Task: estimate the HSE06 result for a (0 1 0)-oriented Ir2CaB2 surface in Fddd (9.2 Å film) (remark: doubtful: it includes the strain energy of another functional's geometry).
Answer: surface energy 2.12 J/m²

Task: estimate the HSE06 result for a (0 0 1)-oriented AlMo4S8 surface in I-4m2 (9.7 Å film) (remark: doubtful: it includes the strain energy of another functional's geometry).
Answer: surface energy 0.40 J/m²

Task: estimate the PET-MAD-S 1.6 (machine-learned potential) result for the (100) surface of HfGaAl in P4/nmm (7.7 Å film).
Answer: surface energy 1.75 J/m²

Q: What does PET-MAD-S 1.6 (machine-learned potential) give for the (110) surface of CaRhN in P4/mmm (5.0 Å film)?
A: The surface energy is 0.79 J/m².

Task: estimate the PBEsol result for a (1 0 0)-oriented BiPt2Y2 surface in P4/mbm (11.8 Å film).
Answer: surface energy 1.32 J/m²

Q: What does HSE06 give for a (1 1 0)-oriented AlRu2Sc3 surface in P4/mmm (6.9 Å film) (remark: doubtful: it includes the strain energy of another functional's geometry)?
A: The surface energy is 1.96 J/m².

Q: What does PET-OMAD-S (machine-learned potential) give for the (100) surface of Cd2Zn3SSe4 in C2 (9.1 Å film)?
A: The surface energy is 0.69 J/m².

Q: What does PET-OMat-S (machine-learned potential) give for a (1 0 1)-oriented CoSc4 surface in I4/m (8.9 Å film)?
A: The surface energy is 1.33 J/m².

Task: estimate the optB88-vdW result for the (110) surface of Ir2ZnAl in Fm-3m (12.7 Å film) (remark: doubtful: it includes the strain energy of another functional's geometry).
Answer: surface energy 2.32 J/m²

Q: What does PBEsol give for a (1 1 0)-oriented GaIrGe2 surface in Cmcm (7.1 Å film)?
A: The surface energy is 1.38 J/m².

Task: estimate the r2SCAN+D4 result for a (0 1 0)-oriented AgSr5O6 surface in C2/m (5.3 Å film).
Answer: surface energy 1.48 J/m²

Q: What does MS1 give for the (101) surface of Pd5Ag in P4/mmm (10.7 Å film) (remark: doubtful: it includes the strain energy of another functional's geometry)?
A: The surface energy is 1.55 J/m².